Formula	Symmetry	System	Theory	Remark	Result
GaCuOS	No. 14	-	HSE06+SOC	-	undoped carriers of each sign (900 K) 2.3e+16 per cm³
AlRhRuTi	No. 216	at a temperature of 600 K	r2SCAN meta-GGA	-	median free path (heat carriers) 21 nm; median speed (heat carriers) 3.2 km/s; median lifetime (heat carriers) 6.8 ps
Ba$_{3}$As$_{14}$	No. 14	-	r2SCAN and r2SCAN+rVV10	-	highest polar longitudinal frequency 264 cm-1
ZrPtBa$_{2}$O$_{6}$	No. 225	at a temperature of 300 K	r2SCAN meta-GGA	-	median free path (heat carriers) 55 nm; median speed (heat carriers) 3.1 km/s; median lifetime (heat carriers) 13 ps
SnGaBa$_{2}$P	No. 11	-	r2SCAN+SOC	The undoped crystal's own electrons and holes change the coefficient by 10 μV/K or more up to 10¹⁹ per cm³ at 300 K, up to 10²⁰ at 600 K and up to 10²⁰ at 900 K, and the second set's often at heavier doping and lower temperature too. Those values hang on the gap, and on giving electrons and holes the same relaxation time. r2SCAN usually makes a gap too narrow. HSE06 gives these bands a gap of 0.25 eV	undoped conductivity over relaxation time (300 K) 1.3 ×10¹⁸ per Ω m s; undoped conductivity over relaxation time (600 K) 4.8 ×10¹⁸ per Ω m s; undoped conductivity over relaxation time (900 K) 8.9 ×10¹⁸ per Ω m s
GeSi	P-6m2	at 300 K	r2SCAN meta-GGA	-	frequency below which heat is carried in 100 nm grains (50%) 108 cm-1; frequency below which heat is carried in 100 nm grains (90%) 193 cm-1
Al$_{3}$AcSrO$_{7}$	No. 35	-	r2SCAN meta-GGA	-	rms displacement along one axis at 0 K (Sr) 0.040 Å; rms displacement along one axis at 0 K (Al) 0.043 Å; rms displacement along one axis at 0 K (Ac) 0.030 Å; rms displacement along one axis at 0 K (O) 0.057 Å
kaolinite (Al$_{2}$Si$_{2}$O$_{9}$H$_{4}$)	-	holes in the valence band	HSE06+SOC	The holes are so heavy that they may hop rather than move in bands, which the calculation assumes	Seebeck coefficient at 600 K (doping 1e+18 per cm³) 817 μV/K; Seebeck coefficient at 600 K (doping 1e+19 per cm³) 618 μV/K; Seebeck coefficient at 600 K (doping 1e+20 per cm³) 420 μV/K; Seebeck coefficient at 600 K (doping 1e+21 per cm³) 220 μV/K
platinum digermanide (PtGe$_{2}$)	No. 58	-	r2SCAN meta-GGA	-	rms displacement along one axis at 0 K (Pt) 0.031 Å; rms displacement along one axis at 0 K (Ge) 0.040 Å
Ni$_{3}$MgB$_{2}$	No. 181	-	r2SCAN meta-GGA	-	rms displacement along one axis at 298 K (Mg) 0.083 Å; rms displacement along one axis at 298 K (Ni) 0.063 Å; rms displacement along one axis at 298 K (B) 0.073 Å
barite-type cesium perchlorate	-	holes in the valence band	HSE06+SOC	The holes are so heavy that they may hop rather than move in bands, which the calculation assumes	Seebeck coefficient at 600 K (doping 1e+18 per cm³) 911 μV/K; Seebeck coefficient at 600 K (doping 1e+19 per cm³) 712 μV/K; Seebeck coefficient at 600 K (doping 1e+20 per cm³) 514 μV/K; Seebeck coefficient at 600 K (doping 1e+21 per cm³) 315 μV/K
CdAl4P4Se	R3m	at 300 K	r2SCAN meta-GGA	-	frequency below which heat is carried (50%) 112 cm-1; frequency below which heat is carried (90%) 240 cm-1
InScO$_{3}$	No. 148	-	r2SCAN meta-GGA	-	strongest Raman line 408 cm-1; strongest Raman line percent of area 33; strongest Raman line efficiency 130 ×10⁻⁹ per cm per sr; total Raman efficiency 400 ×10⁻⁹ per cm per sr; mean electronic permittivity 4.32
ordered Hg$_{0.5}$Cd$_{0.5}$S	No. 156	n-type conduction	HSE06+SOC	-	Seebeck coefficient at 900 K (doping 1e+18 per cm³) -368 μV/K; Seebeck coefficient at 900 K (doping 1e+19 per cm³) -185 μV/K; Seebeck coefficient at 900 K (doping 1e+20 per cm³) -65 μV/K
MnB4	Immm	-	r2SCAN meta-GGA	has imaginary modes; without LO-TO splitting	highest zone-center phonon 991 cm⁻¹
Ag2MnSnS4	I-4	at 300 K	r2SCAN meta-GGA	-	lattice thermal conductivity 0.78 W/(m K); isotopically pure lattice thermal conductivity 0.78 W/(m K); lattice thermal conductivity in 100 nm grains 0.60 W/(m K); lattice thermal diffusivity 0.48 mm²/s; isochoric heat capacity 1.62 MJ/(m³ K); heat capacity weighted anharmonic linewidth percent of frequency 4.3